Crystal  System  Functional  Remark  (+2/+1) charge transition level above the VBM of monoclinic HfO2 [eV]
V_O with NH added near the interface of m-HfO2(001) on a-SiO2  within monoclinic HfO2, 0.2 Å away from interface no. 1  TASK  one site in one model; a metastable level in HSE06; involves a charge at which the stack's own anions bond to each other; the same calculation in HSE06 missed its lab check  0.47